DFT results

RPBE gives Pt3SnBi2 (Cmcm) (pH: 0) an OH adsorption potential (RPBE) of 1.08 V and an electrosorption valency γ(OH) from DFT-RPBE of -0.80.